First-principles data

Q: What does DFT-r2SCAN give for Sc$_{2}$Pt$_{5}$Al (Pbam)?
A: The intraband plasma frequency is 2.93 eV, the rms Fermi velocity ⟨v_F²⟩^(1/2) is 2.84 ×10⁵ m/s, the product of resistivity and mean free path is 18.9 ×10⁻¹⁶ Ω m², the minimum plasma energy ħω_p is 2.56 eV, the ħω_p (max) is 3.37 eV and the ρ × λ (best axis) is 15.6 ×10⁻¹⁶ Ω m².

Q: What does r2SCAN shifted to the HSE06 gap give for RbNpNbO$_{6}$ (Imma)?
A: The lowest photon energy with direct absorption coefficient α$_{dir}$ ≥ 1 μm⁻¹ is 3.80 eV, the theoretical offset of the absorption onset above the band gap is 0.57 eV, the lowest photon energy with direct absorption coefficient α$_{dir}$ ≥ 10 μm⁻¹ is 4.06 eV, the direct-transition absorption coefficient α(589 nm) is 0.00 per μm and the ideal solar cell efficiency for a 0.5 μm thick absorber with direct absorption only is 0.4 %.